Simulation summary

Task: estimate the PBEsol result for Ru3Cu4Al3 (Pm).
Answer: density of states within about 0.4 eV of the Fermi level 0.566 states/eV per atom

Task: estimate the WC result for a neutral Ru self-interstitial in Zr2RuC (P63/mmc) (32-atom cell).
Answer: density of states within about 0.4 eV of the Fermi level 0.651 states/eV per atom